Compound, Case, Functional, Remark, Result
the reaction NH3* + Cl* → NH2* + HCl* on Mo(110) precovered with 8.9 Cl per nm², 1.12 nm² cell, harmonic transition-state theory on rev-vdW-DF2, "this method missed its lab check on clean surfaces' barriers; the barrier may be too high, as the path starts above the reactants' lowest state; the layer rearranges into a higher form than its reference, and a lower one may exist", "common logarithm of the rate constant of the back reaction in s⁻¹ per site, at 300 °C and unit coverages 8.2"
the reaction Ru(EtCp)(dmpd)* + O* → Ru(dmpd)* + cyclo[C(CH2CH3)(O)CHCHCHCH]* on Ru(0001), "dmpd: 2,4-dimethylpentadienyl", harmonic transition-state theory on rev-vdW-DF2, "this method missed its lab check on barriers; a lower path, on which other bonds change too, may exist; only an estimate, as no saddle converged", "common logarithm of the rate constant of the back reaction in s⁻¹ per site, at 300 °C and unit coverages -14.3"
the reaction SiHI3* → SiI3* + H* on Si-terminated tetragonal MoSi2(112), -, harmonic transition-state theory on optB88-vdW//rev-vdW-DF2, the same calculation in rev-vdW-DF2 missed its lab check on barriers; further bonds break past the saddle, "common logarithm of the rate constant of the back reaction in s⁻¹ per site, at 300 °C and unit coverages -0.2; log10 of the reactive sticking coefficient at 300 °C 0.0"
reaction TiCp2* → Ti(Cp)* + (Cp)* on Si-terminated C54-TiSi2(111), -, harmonic transition-state theory on RPBE//rev-vdW-DF2, the surface itself rearranges; DFT didn't follow the whole path, "common logarithm of the rate constant of the back reaction in s⁻¹ per site, at 300 °C and unit coverages -2.9"
the reaction RhH(PF3)* → RhH* + PF3* on Rh(111), -, harmonic transition-state theory on RPBE//rev-vdW-DF2, -, "common logarithm of the rate constant of the back reaction in s⁻¹ per site, at 300 °C and unit coverages 11.3"
formation of MoONCl3* and HCl* from MoO(HCl)NCl3* on the Mo/N-terminated (001) facet of β-phase Mo2N, -, harmonic transition-state theory on r²SCAN+rVV10//rev-vdW-DF2, "the same calculation in rev-vdW-DF2 missed its lab check on barriers; a lower minimum than the products' lies just after the saddle; only an estimate, as no saddle converged", "common logarithm of the rate constant of the back reaction in s⁻¹ per site, at 300 °C and unit coverages 9.1"